| compound | case | functional | remark | electronic adsorption energy ΔE_ads, exothermic negative [eV] |
|---|---|---|---|---|
| SiMe3Cl adsorbed on Si(100)-(2×1), with one H on each dimer atom | molecular adsorbate, areal density 0.85 nm⁻² | RPA+rSE@PBEsol//r²SCAN+rVV10 | not checked against measurements | -0.30 |